{"formula": "α-quartz GeO2", "sg": "P3121", "case": "Ga on Ge's site", "xc": "DD-RSH-CAM", "remark": "not converged with the cell's size; the host's gap may be too wide; this method missed its lab check", "transition level ε(+3/0) measured from the VBM [eV]": 3.23, "transition level ε(+3/0) measured down from the CBM [eV]": 5.44}
{"formula": "MgO", "sg": "Fm-3m", "case": "N on O's site next to a vacancy of Mg, in its lowest form at each charge", "xc": "DFT-r2SCAN", "remark": "not checked against measurements", "transition level ε(+1/−1) measured from the VBM [eV]": 1.09, "pressure coefficient of the (+1/-1) charge transition level with respect to the valence band edge [meV/GPa]": -9, "pressure coefficient of the depth of the (+1/-1) charge transition level below the conduction band edge [meV/GPa]": 70}
{"formula": "GaSb", "case": "Si interstitial", "xc": "DD-RSH-CAM", "remark": "an unsure finite-size correction; a lower state may be missing; spin-orbit coupling matters here, and is left out; a charge may not be stable; this method missed its lab check", "transition level ε(0/−1) measured from the VBM [eV]": 0.96, "transition level ε(0/−1) measured down from the CBM [eV]": 0.05}
{"formula": "GaN", "case": "Au substitutional on Ga, net spin moment: 2 μB for charge 0, 1 μB for charge -1", "xc": "DD-r²SCAN", "transition level ε(0/−1) measured from the VBM [eV]": 1.78, "transition level ε(0/−1) measured down from the CBM [eV]": 1.91}
{"formula": "a-InGaZnO (In:Ga:Zn = 2:2:1) with one O atom replaced by N", "case": "O site, first coordination shell in the undefected structure: 2 Ga (1.83, 1.99 Å) + 1 In (2.14 Å)", "xc": "DFT-r2SCAN", "remark": "a learned potential made the glass; not checked against measurements, and a related check on crystals missed; one site in one model", "transition level ε(+1/−1) measured from the VBM [eV]": 0.56}
{"formula": "alpha-GeSe", "sg": "Pnma", "case": "Zr substitutional on Ge", "xc": "r²SCAN+rVV10 with HSE06 band edges", "remark": "less sure for a partly filled d or f shell", "transition level ε(+2/+1) measured from the VBM [eV]": 0.59, "transition level ε(+2/+1) measured down from the CBM [eV]": 0.76}
{"formula": "S substitutional at the Ti site of freestanding single-layer TiS3", "xc": "rev-vdW-DF2", "remark": "such values missed their lab check", "transition level ε(0/−1) measured from the VBM [eV]": 1.21, "transition level ε(0/−1) measured down from the CBM [eV]": -0.91, "vacuum-aligned ε(0/-1) [eV]": -4.37}
{"formula": "O2 substituting for Te in freestanding monolayer 2H-MoTe2", "xc": "dielectric-dependent range-separated hybrid r²SCAN", "remark": "such values missed their lab check", "transition level ε(+1/0) measured from the VBM [eV]": 0.10, "transition level ε(+1/0) measured down from the CBM [eV]": 1.80, "vacuum-aligned ε(+1/0) [eV]": -5.30, "transition level ε(0/−1) measured from the VBM [eV]": 1.63, "transition level ε(0/−1) measured down from the CBM [eV]": 0.28, "vacuum-aligned ε(0/-1) [eV]": -3.77}